First-principles data

- (11-20) ZnRbP surface (P63/mmc), 8.1 Å thick layer: optPBE-vdW theoretical energy band gap 1.1 eV
- (010) In2PdSr2 surface (C2/m), 8.8 Å thick layer: r²SCAN N(E) within ~0.2 eV of E_F 0.628 states/eV per atom